{"compound": "zinc-blende InP", "space_group": "F-43m", "system": "Vac_P–H_i pair, charge +1, spin 1/2, about Cs symmetry, nucleus: P with 4 In at 2.56 Å, 6.54 Å from the atom with the most spin", "method": "DD-PBE0 on HSE06 geometries", "remark": "this charge is never the stable one; the isotropic part lacks core polarization", "³¹P Fermi contact hyperfine constant [MHz]": 30.0, "axial hyperfine parameter b of phosphorus-31 (with A∥ = a + 2b) [MHz]": 4.41}
{"compound": "zinc-blende GaP", "system": "Cd_Ga–Mg_Ga pair, charge -1, spin 1/2, about Cs symmetry, nucleus: P with 3 Ga at 2.33 to 2.35 Å and 1 Mg at 2.48 Å, 3.89 Å from the atom with the most spin", "method": "r2SCAN on HSE06 geometries", "remark": "the isotropic part lacks core polarization", "³¹P Fermi contact hyperfine constant [MHz]": 56.4, "axial hyperfine parameter b of phosphorus-31 (with A∥ = a + 2b) [MHz]": 28.6}